We ran HISS on the (010) surface of InGaS2 (P21/m, #11) (thickness t = 11.0 Å) and found that its theoretical energy band gap is 1.89 eV.

When a (010) film of KCNS (about 13 Å thick) is calculated with rVV10, the ionization potential (IP) is 6.02 eV.

We ran SevenNet-l3i5 (machine-learned potential) on the (010) surface of Ti3MoCo2Si3 (Amm2, #38) (thickness t = 10.7 Å) and found that its surface energy γ is 2.23 J/m2.

When NiPO4 (I41md) is calculated with TPSS, the magnetic moment is 0.17 Bohr magnetons per atom.

When CuAlTe2 (Fdd2) is calculated with PBEsol, the CBM effective mass is 0.10 m0.

We ran optB86b-vdW on GeAsSe (C2/m) (remark: doubtful: it includes the strain energy of another functional's geometry) and found that its ΔH_f is -0.08 eV per atom.

We ran HSE06+D3(BJ) on HfSnS2Te2 (P2/m, #10) (remark: doubtful: it includes the strain energy of another functional's geometry) and found that its ΔH_f is -0.77 eV per atom.

When the neutral titanium vacancy in Ti2Al5 (I4/mmm, #139) (35-atom simulation cell) is calculated with OFR2, the density of states within about 0.4 eV of the Fermi energy is 0.656 states/eV per atom.

We ran WC on the (110) surface of Sr3Cu2Ge3 (Cmcm, #63) (thickness t = 7.9 Å) and found that its density of states within about 0.2 eV of the Fermi energy is 0.783 states/eV per atom.

We ran HSE06 on a thin (110)-oriented layer of Y2NiIn (~7 Å thick, indexed on the ordered crystal's axes, outermost In replaced by Mg) and found that its electron work function is 3.37 eV.

We ran r2SCAN+SOC on 1T-TiTe2 and found that its density of states within about 0.4 eV of the Fermi energy is 0.474 states/eV per atom.

When the (100) surface of LaRh2Si2 (I4/mmm, #139) (thickness t = 8.2 Å) is calculated with PBEsol+DMFT, the highest long-lived on-site d-electron moment in the paramagnetic (PM) phase is 0.060 μ_B, the largest unscreened (instantaneous) d-shell local moment is 1.173 μ_B and the quasiparticle mass renormalization is 1.035.